Computed values

r²SCAN+rVV10 run on short-circuited metal-insulator-metal stack of Rh(110), monoclinic P21/c ZrO2(001) and Rh(110), 8 cation planes thick, clamped to the polar phase's lattice, twofold axis a along the polar phase's long axis, fcc Rh strained to fit the film, abrupt single-domain model, planes counted from an interface, mean of both sides (remark: not checked against measurements) finished: mean net Bader charge on the cations of cation layer 1 = 2.52 e, mean net Bader charge on the cations of cation layer 2 = 2.67 e, mean net Bader charge on the cations of cation layer 3 = 2.67 e, mean net Bader charge on the cations of cation layer 4 = 2.67 e